bismuth fluoride [P6_3/mmc]
functional: r2SCAN shifted to the HSE06 gap+SOC
refractive index for 589 nm light polarised normal to the c axis: 1.96
refractive index for 589 nm light polarised parallel to the c-axis: 2.01
observed: BiF3 (cubic, Fm-3m): refractive index 1.74 (at 589 nm); BiF3 (phase not stated): refractive index 1.74 (at 589 nm)

CaGa2Br8 [C2/m]
functional: r2SCAN+rVV10
electron mass in a direction 3° away from the perpendicular to the b–c plane: 0.39 m_0
effective mass of electrons along the crystallographic b axis: 0.56 m_0
m_e* at 3° from c: 0.75 m_0

Cu6Zn5In [Cmmm]
functional: DFT-r2SCAN
bare Drude plasma energy: 8.65 eV
unscreened plasma energy (minimum over polarisation directions): 8.45 eV
lowest plasmon excitation energy: 13.25 eV
plasmonic quality factor −ε_1/ε_2 at 633 nm: 1.5
α_s (opaque sample): 22 %
visible transmittance T_vis at a film thickness of 10 nm: 39 %

Pt5Ge2 [C2/c]
functional: DFT-r2SCAN
V_zz at the Ge nucleus: 7.09 ×10²¹ V/m²
germanium electric field gradient (EFG) asymmetry parameter: 0.67
magnitude of C_Q(Ge): 33.6 MHz
highest zero-field quadrupole resonance frequency of the Ge nuclei: 5.39 MHz

BaPd2SnBi [P2_1/m]
functional: r2SCAN+rVV10
bulk elastic modulus: 76 GPa

Ti4WC5 [R-3m]
functional: DFT-r2SCAN
⟨ε_2^inter⟩ (800–2500 nm): 38

C12H14MoO3Si [P-1]
functional: r2SCAN+rVV10 shifted to the HSE06 gap
photon energy at which the direct absorption coefficient reaches 1 μm⁻¹: 3.76 eV
computed E_onset − E_g: 0.03 eV
photon energy at which the direct absorption coefficient reaches 10 μm⁻¹: 3.82 eV
589 nm absorption coefficient due to k-conserving transitions: 0.00 per μm
maximum theoretical PV efficiency for a 0.5-micrometer-thick absorber (direct absorption only): 0.4 %

BiScCr2O6 [R3]
functional: r2SCAN+U shifted to the HSE06 gap
refractive index n (λ → ∞): 2.33
electronic contribution to the dielectric constant: 5.43
real refractive index (589 nm): 2.42
double refraction at long wavelengths: 0.034
birefringence Δn at 589 nm: 0.032
Abbe number V_d: 21

NaAgCoBr4 [I-4]
functional: r2SCAN+U+rVV10
first-neighbor distance r(Co–Br): 2.44 Å
first-neighbor distance r(Ag–Br): 2.69 Å
first-neighbor distance r(Na–Br): 2.83 Å

Sr2AuRhO6 [C2/m]
functional: DFT-r2SCAN
effective mass of holes in the c direction: 1.7 m_0
m_h* along b: 3.2 m_0
effective mass of holes normal to the (100) plane: 21 m_0

Zr6AlSb2 [P-62m]
functional: DFT-r2SCAN
C11: 201 GPa
C12: 83.5 GPa
C13: 79.3 GPa
C33: 144 GPa
C44: 68.6 GPa

Sr2ScSbO6 [C2/m]
functional: DFT-r2SCAN
average QTAIM charge of Sr: 1.63 e
average QTAIM charge of Sc: 2.11 e
average QTAIM charge of Sb: 3.07 e
average QTAIM charge of O: -1.41 e

CrUF6 [C2/m]
functional: r2SCAN+U
formation enthalpy: -3.45 eV per atom

Co25Si9 [P-3]
functional: DFT-r2SCAN
volume: 10.7 Å3/atom

Sc2MgPt2 [Immm]
functional: DFT-r2SCAN
imaginary part of the interband dielectric function at 3 eV: 9.4
imaginary part of the interband dielectric function at 5 eV: 8.4

Pd3Ge [Pnma]
functional: DFT-r2SCAN
first-neighbor distance r(Pd–Ge): 2.44 Å